Simulation summary

Compound & Symmetry & Theory & Magnetic moment per atom [Bohr magnetons per atom] \\
\hline
Zr8Co3Cu & C222 & PBE & 0.00 \\